Crystal  Space group  Method  Density of states N(E) averaged over approximately EF ± 0.4 eV [states/eV per atom]
tungsten hafnium silicide W4Hf3Si5  Cm  revPBE  0.499